rhombohedral ZnScSe2 (space group R-3m, no. 166) (cell parameters taken from MgScSe2) was studied in r2SCAN, where its ρλ perpendicular to the c-axis equals 25.10 10⁻¹⁶ Ω m² and its product of resistivity and electron mean free path along the c direction equals 18.10 10⁻¹⁶ Ω m².

Within AM05, hexagonal HfZr2 (space group P-6m2, no. 187) is found to have a ρλ perpendicular to the c-axis of 11.56 10⁻¹⁶ Ω m² and a product of resistivity and electron mean free path along the c direction of 13.65 10⁻¹⁶ Ω m².

tetragonal AgO (space group P42/mmc, no. 131) was studied in PBEsol, where its ρλ perpendicular to the c-axis equals 20.93 10⁻¹⁶ Ω m² and its product of resistivity and electron mean free path along the c direction equals 12.28 10⁻¹⁶ Ω m².

Within r2SCAN, hexagonal PtAg (space group P-6m2, no. 187) is found to have a ρλ perpendicular to the c-axis of 7.299 10⁻¹⁶ Ω m² and a product of resistivity and electron mean free path along the c direction of 13.92 10⁻¹⁶ Ω m².

Within PBEsol, tetragonal TaGe (space group I41/amd, no. 141) is found to have a ρλ perpendicular to the c-axis of 8.038 10⁻¹⁶ Ω m² and a product of resistivity and electron mean free path along the c direction of 8.774 10⁻¹⁶ Ω m².

Within BEEF-vdW, tetragonal Co2GaAl (space group P4/mmm, no. 123) is found to have a ρλ perpendicular to the c-axis of 15.11 10⁻¹⁶ Ω m² and a product of resistivity and electron mean free path along the c direction of 18.26 10⁻¹⁶ Ω m².

tetragonal VCuAl2 (space group P4/mmm, no. 123) (cell parameters taken from VPtAl2) was studied in PBEsol, where its ρλ perpendicular to the c-axis equals 18.47 10⁻¹⁶ Ω m² and its product of resistivity and electron mean free path along the c direction equals 13.73 10⁻¹⁶ Ω m².

Within PBEsol, tetragonal RhPt3 (space group P4/mmm, no. 123) is found to have a ρλ perpendicular to the c-axis of 3.580 10⁻¹⁶ Ω m², a product of resistivity and electron mean free path along the c direction of 4.085 10⁻¹⁶ Ω m² and an energy per atom referenced to the Pm-3m structure of 0.60 meV per atom.